Simulation summary

[r²SCAN+rVV10] Pd4NiAl5 in P4/mmm, no. 123, Fe atom occupying an Al lattice site (site 1 of 3), 1 out of 20: DOS near EF (about ±0.4 eV) = 0.373 states/eV per atom, spin polarization P close to the Fermi level = -10.00 %, net spin magnetization integrated over the cell = 3.587 Bohr magnetons, maximum local spin moment = 3.339 Bohr magnetons
[r²SCAN] Mn3Ga4 in R-3m: unit-cell edge length a = 4.221 Å, lattice parameter c = 19.91 Å, ρ = 7.193 g/cc, ⟨dNN⟩ = 2.515 Å, shortest interatomic distance d_min = 2.473 Å